According to MACE-MPA-0 (machine-learned potential), Pd3Rh3SbBi5 (Cm) (remark: without LO-TO splitting) has an ω_max(Γ) of 157 cm-1. At the MACE-MPA-0 (machine-learned potential) level, CaLa2TiO6 (P2_1/c) (-0.75% uniaxial strain parallel to [010]) shows an E(ε) − E(0) of 0.360 meV atom⁻¹ and a uniaxial stress (tension positive) of -1.109 GPa. According to SevenNet-0 (machine-learned potential), YLuO3 (P-3m1) has a lowest q = 0 optical phonon frequency ν_opt (minus sign if imaginary) of 61.46 cm-1. At the DFT (LDA) level, Ru3PtRh2 (P3m1) (biaxially strained by -1% in the (0001) plane) (remark: doubtful) shows an E(ε) − E(0) of 5.740 meV atom⁻¹.